| Compound | Case | Theory | Remark | Result |
|---|---|---|---|---|
| wurtzite GaN doped with 4.17% B on the cation sites | fully relaxed, single Ga46B2N48 SQS, single domain | r2SCAN+rVV10 | not checked against measurements | second-order elastic constant C11 374 GPa; second-order elastic constant C12 138 GPa; second-order elastic constant C13 100 GPa; second-order elastic constant C33 414 GPa; second-order elastic constant C44 100 GPa |
| B/La co-substituted wurtzite AlN with cation-site fractions of 4.17% B and 4.17% La | fully relaxed, single Al44B2La2N48 SQS, single domain | r2SCAN+rVV10 | not checked against measurements | second-order elastic constant C11 369 GPa; second-order elastic constant C12 140 GPa; second-order elastic constant C13 111 GPa; second-order elastic constant C33 366 GPa; second-order elastic constant C44 108 GPa |
| Sr-doped polar orthorhombic ZrO2 (Pca2₁) with Sr on 9.38% of cation sites and charge-compensating vacancies on 4.69% of O sites | zero stress, single Zr29Sr3O61 SQS, single domain, axis 1 ∥ long axis, axis 3 ∥ P (fluorite reference) | hybrid DFT (HSE06) | not checked against measurements; the polar phase is strongly distorted | second-order elastic constant C11 281 GPa; second-order elastic constant C22 336 GPa; second-order elastic constant C33 348 GPa; second-order elastic constant C23 120 GPa; second-order elastic constant C13 100 GPa; second-order elastic constant C12 114 GPa |
| polar orthorhombic (Pca21) ZrO2 with Sc on 12.5% of the cation sites and compensating vacancies on 3.12% of the O sites | stress-free, one quasi-random Zr28Sc4O62 cell, single domain, axis 1 the long one and 3 along the polarization as counted from fluorite | DFT-LDA | not checked against measurements; the polar phase is strongly distorted | second-order elastic constant C11 310 GPa; second-order elastic constant C22 418 GPa; second-order elastic constant C33 422 GPa; second-order elastic constant C23 145 GPa; second-order elastic constant C13 109 GPa; second-order elastic constant C12 144 GPa |
| polar orthorhombic (Pca21) ZrO2 with La on 6.25% of the cation sites and compensating vacancies on 1.56% of the O sites | (111) film at +1% biaxial strain, one quasi-random Zr30La2O63 cell, single domain, axis 1 the long one and 3 along the polarization as counted from fluorite | DFT (r2SCAN) | not checked against measurements | second-order elastic constant C11 281 GPa; second-order elastic constant C22 343 GPa; second-order elastic constant C33 349 GPa; second-order elastic constant C23 113 GPa; second-order elastic constant C13 82 GPa; second-order elastic constant C12 103 GPa |
| polar o-HfO2 co-doped with cation-site Nb (3.12%) and anion-site N (1.56%) | zero stress, single Hf31NbO63N SQS, single domain, axis 1 ∥ long axis, axis 3 ∥ P (fluorite reference) | DFT-LDA | not checked against measurements | second-order elastic constant C11 430 GPa; second-order elastic constant C22 419 GPa; second-order elastic constant C33 407 GPa; second-order elastic constant C23 142 GPa; second-order elastic constant C13 135 GPa; second-order elastic constant C12 171 GPa |
| wurtzite Al0.83Sc0.17N doped with 2.08% In on the cation sites | fully relaxed, single Al39Sc8InN48 SQS, single domain | DFT (r2SCAN) | not checked against measurements | second-order elastic constant C11 346 GPa; second-order elastic constant C12 141 GPa; second-order elastic constant C13 122 GPa; second-order elastic constant C33 290 GPa; second-order elastic constant C44 107 GPa |
| polar o-Hf0.5Zr0.5O2 co-doped with cation-site La (6.25%) and anion-site F (3.12%) | zero stress, single Hf15Zr15La2O62F2 SQS, single domain, axis 1 ∥ long axis, axis 3 ∥ P (fluorite reference) | DFT (PBEsol) | not checked against measurements | second-order elastic constant C11 338 GPa; second-order elastic constant C22 368 GPa; second-order elastic constant C33 361 GPa; second-order elastic constant C23 131 GPa; second-order elastic constant C13 111 GPa; second-order elastic constant C12 141 GPa |
| wurtzite ZnS doped with 16.7% Ca on the cation sites | fully relaxed, single Zn40Ca8S48 SQS, single domain | DFT (PBEsol) | not checked against measurements | second-order elastic constant C11 95 GPa; second-order elastic constant C12 54 GPa; second-order elastic constant C13 47 GPa; second-order elastic constant C33 85 GPa; second-order elastic constant C44 21 GPa |
| w-Al0.75Sc0.25N with 6.25% Si and 2.08% compensating vacancies on the cation sublattice | (0001) film, equibiaxial strain -1%, one SQS realization (Al32Sc12Si3N48), single polarization domain | DFT (r2SCAN) | not checked against measurements | second-order elastic constant C11 334 GPa; second-order elastic constant C12 152 GPa; second-order elastic constant C13 118 GPa; second-order elastic constant C33 267 GPa; second-order elastic constant C44 95 GPa |
| Ga/Gd co-substituted wurtzite AlN with cation-site fractions of 12.5% Ga and 12.5% Gd | fully relaxed, single Al36Ga6Gd6N48 SQS, single domain | r2SCAN+rVV10 | not checked against measurements | second-order elastic constant C11 322 GPa; second-order elastic constant C12 135 GPa; second-order elastic constant C13 116 GPa; second-order elastic constant C33 313 GPa; second-order elastic constant C44 92 GPa |
| Mg/Hf co-substituted wurtzite Al0.75Sc0.25N with cation-site fractions of 4.17% Mg and 4.17% Hf | fully relaxed, single Al32Sc12Hf2Mg2N48 SQS, single domain | DFT (PBEsol) | not checked against measurements | second-order elastic constant C11 296 GPa; second-order elastic constant C12 144 GPa; second-order elastic constant C13 129 GPa; second-order elastic constant C33 200 GPa; second-order elastic constant C44 95 GPa |
| Zn/Zr co-substituted wurtzite AlN with cation-site fractions of 16.7% Zn and 16.7% Zr | (0001) film, equibiaxial strain +1%, one SQS realization (Al32Zn8Zr8N48), single polarization domain | DFT (PBEsol) | not checked against measurements | second-order elastic constant C11 288 GPa; second-order elastic constant C12 132 GPa; second-order elastic constant C13 119 GPa; second-order elastic constant C33 220 GPa; second-order elastic constant C44 90 GPa |
| wurtzite AlN doped with 4.17% B on the cation sites | fully relaxed, single Al46B2N48 SQS, single domain | DFT (PBEsol) | not checked against measurements | second-order elastic constant C11 386 GPa; second-order elastic constant C12 138 GPa; second-order elastic constant C13 109 GPa; second-order elastic constant C33 362 GPa; second-order elastic constant C44 114 GPa |
| Hf0.5Zr0.5O2 (Pca2₁) | (001) film, 0% biaxial strain, Hf16Zr16O64 SQS cell, single domain, axis 1 = long axis, axis 3 ∥ P (fluorite reference) | r2SCAN+rVV10 | not checked against measurements | second-order elastic constant C11 396 GPa; second-order elastic constant C22 404 GPa; second-order elastic constant C33 391 GPa; second-order elastic constant C23 131 GPa; second-order elastic constant C13 116 GPa; second-order elastic constant C12 154 GPa |
| wurtzite ZnO with Mg on 25% of the cation sites, with the dopants confined to every second basal plane | stress-free, Zn36Mg12O48 cell, single domain | r2SCAN+rVV10 | not checked against measurements | second-order elastic constant C11 209 GPa; second-order elastic constant C12 127 GPa; second-order elastic constant C13 112 GPa; second-order elastic constant C33 204 GPa; second-order elastic constant C44 41 GPa |
| Mg/Zr co-substituted wurtzite GaN with cation-site fractions of 4.17% Mg and 4.17% Zr | fully relaxed, single Ga44Mg2Zr2N48 SQS, single domain | hybrid DFT (HSE06) | not checked against measurements | second-order elastic constant C11 344 GPa; second-order elastic constant C12 133 GPa; second-order elastic constant C13 103 GPa; second-order elastic constant C33 360 GPa; second-order elastic constant C44 94 GPa |
| Ca/Ti co-substituted wurtzite Al0.67Sc0.33N with cation-site fractions of 2.08% Ca and 2.08% Ti | fully relaxed, single Al30Sc16TiCaN48 SQS, single domain | DFT-LDA | not checked against measurements | second-order elastic constant C11 300 GPa; second-order elastic constant C12 158 GPa; second-order elastic constant C13 141 GPa; second-order elastic constant C33 174 GPa; second-order elastic constant C44 101 GPa |
| Li/B co-substituted wurtzite ZnO with cation-site fractions of 4.17% Li and 4.17% B | fully relaxed, single Zn44Li2B2O48 SQS, single domain | r2SCAN+rVV10 | not checked against measurements | second-order elastic constant C11 207 GPa; second-order elastic constant C12 126 GPa; second-order elastic constant C13 111 GPa; second-order elastic constant C33 221 GPa; second-order elastic constant C44 39 GPa |
| polar orthorhombic (Pca21) ZrO2 with Ca on 3.12% of the cation sites and compensating vacancies on 1.56% of the O sites | (111) film at +1% biaxial strain, one quasi-random Zr31CaO63 cell, single domain, axis 1 the long one and 3 along the polarization as counted from fluorite | DFT-LDA | not checked against measurements | second-order elastic constant C11 357 GPa; second-order elastic constant C22 376 GPa; second-order elastic constant C33 371 GPa; second-order elastic constant C23 128 GPa; second-order elastic constant C13 120 GPa; second-order elastic constant C12 149 GPa |
| wurtzite GaN with Zn on 2.08% of the cation sites and O on 2.08% of the anion sites | fully relaxed, single Ga47ZnN47O SQS, single domain | DFT (r2SCAN) | not checked against measurements | second-order elastic constant C11 356 GPa; second-order elastic constant C12 131 GPa; second-order elastic constant C13 95 GPa; second-order elastic constant C33 394 GPa; second-order elastic constant C44 96 GPa |
| wurtzite AlN doped with 33.3% La on the cation sites | fully relaxed, single Al32La16N48 SQS, single domain | r2SCAN+rVV10 | not checked against measurements | second-order elastic constant C11 201 GPa; second-order elastic constant C12 114 GPa; second-order elastic constant C13 102 GPa; second-order elastic constant C33 239 GPa; second-order elastic constant C44 43 GPa |
| wurtzite Al0.75Sc0.25N with Ca on 18.8% of the cation sites and compensating vacancies on 6.25% of the N sites | stress-free, one quasi-random Al27Sc12Ca9N45 cell, single domain | DFT (r2SCAN) | not checked against measurements | second-order elastic constant C11 199 GPa; second-order elastic constant C12 117 GPa; second-order elastic constant C13 106 GPa; second-order elastic constant C33 149 GPa; second-order elastic constant C44 100 GPa |
| wurtzite AlN with Zn on 8.33% of the cation sites and O on 8.33% of the anion sites | fully relaxed, single Al44Zn4N44O4 SQS, single domain | DFT-LDA | not checked against measurements | second-order elastic constant C11 373 GPa; second-order elastic constant C12 139 GPa; second-order elastic constant C13 112 GPa; second-order elastic constant C33 360 GPa; second-order elastic constant C44 106 GPa |